Computed values

PBEsol on r²SCAN+rVV10 geometries run on (001)-oriented polar orthorhombic Hf0.5Zr0.5O2 (space group Pca2_1) between short-circuited (110)-oriented tungsten electrodes, 8 cation planes thick, ordered alloy, bcc W strained to fit the film, abrupt single-domain model, polarization counted from cubic fluorite, with 1/2 O removed and 1/2 N added for each outermost cation at its top interface, polarized away from the top interface (remark: not checked against measurements) finished: out-of-plane E-field in the film (negative if depolarizing) = 1.1 MV/cm
RPBE on r²SCAN+rVV10 geometries run on shorted PbTiO3-based FeCAP (P4mm phase, (001) orientation) with Pt(001) electrodes, 17 cation planes thick, ending in TiO2, fcc Pt strained to fit the film, abrupt single-domain model, with Sn in place of all the outermost cations at its top interface, polarized away from the top interface (remark: not checked against measurements) finished: out-of-plane E-field in the film (negative if depolarizing) = -0.8 MV/cm